Calculated properties

## orthorhombic Ca2Mg2SiGe (Imma, orthorhombic)
DFT-r2SCAN results
mixing energy relative to CaMgGe and CaMgSi in the P4/nmm structure: -0.057 meV per atom